Calculated properties

At the AM05 level, CoCuAl (F-43m) shows an electronic DOS in a window of about ±0.4 eV centered on the Fermi energy of 1.129 states/eV per atom.

According to SCAN, C49 hafnium disilicide has an electronic DOS in a window of about ±0.4 eV centered on the Fermi energy of 0.247 states/eV per atom.